Computed values

Within DFT-PBEsol, Mg5ZnTe3Se3 [R3] is found to have a θ_D from the mean sound velocity of 206.6 K.
Within PET-OMat-S (machine-learned potential), As1 Au2 Na4 P1 [No. 38] is found to have a formation energy per atom of -0.50 eV/atom.
Within DFT-r2SCAN, Mn1 Ru2 Sn1 [No. 123] is found to have a net magnetic moment μ of 0.84 μB/atom.
purple plague (AuAl2) [No. 225] was studied in DFT-HSE06, where its calculated VBM–CBM gap equals 0.00 eV. Measurements on it find a band gap of 0 eV (a metal, no gap).
Au1 Ni1 Zr2 [No. 99] was studied in DFT (LDA), where its calculated VBM–CBM gap equals 0.00 eV.
RbAgH2I4 [I222] was studied in DFT-r2SCAN, where its calculated min. direct gap equals 3.489 eV.
Mg2La2Pd [I4/mmm] was studied in DFT-r2SCAN, where its volume equals 27.3 Å³/atom.
Within DFT-HSE06, GaAl4N2As3 [R3m] (+0.75% biaxial strain in the (0001) plane) is found to have a calculated VBM–CBM gap of 0.00 eV.